Simulation summary

## MnGeOSe [P4/nmm]
r²SCAN+rVV10 results
remark: has imaginary modes
largest imaginary phonon frequency: -114 cm-1
phonon cutoff frequency: 928 cm-1
frequency of the highest longitudinal optical (LO) mode at the Γ point: 928 cm-1

## Sc2Ir5SiB2 [P4/mbm], holes
HSE06 + SOC results
thermopower at room temperature for a doping level of 1e+18 cm⁻³: -15 μV K⁻¹
thermopower at room temperature for a doping level of 1e+19 cm⁻³: -15 μV K⁻¹
thermopower at room temperature for a doping level of 1e+20 cm⁻³: -15 μV K⁻¹
thermopower at room temperature for a doping level of 1e+21 cm⁻³: -21 μV K⁻¹